DFT results

At the GGA-PBE level, RbNiF₄ [P1̄] shows a mass density of 3.43 g/cm3, a decomposition energy (negative if stable) of 99 meV/atom, an energy of cohesion of 3.71 eV per atom and a Fermi-level density of states of 0.65 per eV per atom.

According to r2SCAN+rVV10, K₂Au₃Sb₂ [P3m1] has a mass density of 6.52 g/cm3 and an energy of cohesion of 3.01 eV per atom.

At the r2SCAN+rVV10 level, PdTa₂Se₆ [C2/m] shows a mass density of 7.79 g/cm3, a decomposition energy (negative if stable) of -14 meV/atom, an energy of cohesion of 4.93 eV per atom and a Fermi-level density of states of 0.14 per eV per atom.

At the GGA-PBE level, ZrNCl [Pmmn] shows a mass density of 3.44 g/cm3, a decomposition energy (negative if stable) of 20 meV/atom and an energy of cohesion of 6.12 eV per atom.

According to r2SCAN meta-GGA, HfNS [P3̄m1] has a mass density of 8.02 g/cm3, a decomposition energy (negative if stable) of 206 meV/atom and an energy of cohesion of 6.21 eV per atom.

At the r2SCAN meta-GGA level, HfPdSi [Pnma] shows a mass density of 10.81 g/cm3, a decomposition energy (negative if stable) of -86 meV/atom, an energy of cohesion of 6.02 eV per atom and a Fermi-level density of states of 0.06 per eV per atom.

According to r2SCAN meta-GGA, CmHfTa₃C₅ [P2₁/m] has a mass density of 13.95 g/cm3, a decomposition energy (negative if stable) of -6 meV/atom, an energy of cohesion of 7.92 eV per atom and a Fermi-level density of states of 0.24 per eV per atom.

According to r2SCAN meta-GGA, CuCoO₃ [R3̄] has a mass density of 6.33 g/cm3, a decomposition energy (negative if stable) of 7 meV/atom and an energy of cohesion of 4.41 eV per atom.

According to r2SCAN meta-GGA, KMgIr₄ZnAs₂ [P4/mmm] (ISPIN = 1) has a mass density of 10.56 g/cm3, an energy of cohesion of 4.59 eV per atom and a Fermi-level density of states of 0.41 per eV per atom.

According to r2SCAN meta-GGA, Na₂LiNbO₄ [C222₁] has a mass density of 3.04 g/cm3, a decomposition energy (negative if stable) of 54 meV/atom and an energy of cohesion of 5.14 eV per atom.

At the r2SCAN meta-GGA level, Mn₄PbSb₃ [P6₃/mmc] shows a mass density of 7.46 g/cm3, a decomposition energy (negative if stable) of 36 meV/atom, an energy of cohesion of 3.07 eV per atom and a Fermi-level density of states of 0.38 per eV per atom.

According to GGA-PBEsol, Li4CuCl5 [P2/m] has a mass density of 2.65 g/cm3.